Simulation summary

Calculations on Ti2Ag (I4/mmm, tetragonal) (at the lattice parameters of Zr2Ag) with r2SCAN yield an average band velocity magnitude at EF of 3.287 10⁵ m/s. With PBE+D3(BJ), we obtain for NbWS4 (P-3m1) a mean atomic volume of 18 Å³ per atom.